First-principles data

* CdZn4S2Se3 (Imm2), (100) surface, 5.9 Å film: r2SCAN meta-GGA electron affinity 3.62 eV
* Hf4ZrSe10 (No. 12), two-dimensional structure, 2 layers: r2SCAN+D3(BJ)-ATM electron affinity 5.03 eV
* RbK2OsO4 (No. 119), (100) face, 12.7 Å film: HSE06 hybrid DFT electron affinity 3.28 eV
* zinc telluride (No. 136), (100) face, 11.1 Å film: r2SCAN+SOC electron affinity 3.42 eV; vs experiment: ZnTe (zincblende, F-43m): electron affinity 3.53 eV
* radium fluoride (No. 225), (110) face, 11.2 Å film: GGA-PBEsol electron affinity 0.90 eV
* CdHg2ZnS4 (No. 121), (100) face, 8.6 Å film: HSE06 hybrid DFT electron affinity 5.04 eV
* MgB2S4 (No. 87), (101) face, 12.3 Å film: HISS electron affinity 3.33 eV
* YbAl2Si2 (No. 164), (11-20) face, 4.1 Å film: GGA-PBEsol electron affinity 4.01 eV
* WMoS2Te2 (No. 6), two-dimensional structure, 1 layer: HSE06 hybrid DFT electron affinity 3.57 eV
* K2Pb2Ge2O7 (No. 147), (10-10) face, 10.0 Å film: GGA-PBEsol electron affinity 2.23 eV
* SrAs (No. 71), (100) face, 13.7 Å film: r2SCAN meta-GGA electron affinity 2.64 eV
* zinc metagermanate ilmenite, (10-11) face, 8.2 Å film: GGA-PBEsol electron affinity 5.45 eV
* rubidium hexaiodopalladate (No. 225), (111) face, 6.4 Å film: LAK electron affinity 5.07 eV
* InAl2AsSb2 (No. 44), (010) face, 19.4 Å film: TASK electron affinity 3.72 eV
* SnGe2 (Imma), (001) surface, 12.0 Å film, hydrogen-capped: HSE06 hybrid DFT electron affinity 3.82 eV
* TaWO4 (No. 31), (100) face, 5.5 Å film: HSE12s+SOC electron affinity 3.55 eV